Calculations on zirconium nitride (Fm-3m, cubic) (under uniaxial tension along [221], all other stress components relaxed) with RPBE yield a true tensile stress (at 30% tensile strain) of 43.6 GPa, a true tensile stress (at 32.5% tensile strain) of 43.2 GPa and a true tensile stress (at 35% tensile strain) of 42.5 GPa.

With DFT-PBEsol, we obtain for ruthenium monosilicide (Pm-3m, cubic) (relaxed [111] tensile loading at a fixed hydrostatic pressure of 4 GPa, with the pressurized crystal as the stress and strain reference) a true tensile stress (at 1% tensile strain) of 2.28 GPa, a true tensile stress (at 2.5% tensile strain) of 5.78 GPa, a true tensile stress (at 5% tensile strain) of 10.9 GPa and a true tensile stress (at 7.5% tensile strain) of 15.0 GPa.